First-principles data

Calculations on H atom transfer from adsorbed CH3NH2 to the Si-terminated NiSi2(111) surface, leaving CH2NH2* with rev-vdW-DF2 yield a d_TS(C-H), breaking bond of 2.49 Å, an abs(ν_imag) at the TS, rigid slab of 152 1/cm, a net Bader charge on the adsorbate in the activated complex of -0.23 e and an E_ZPE(TS) − E_ZPE(IS) of -0.20 eV.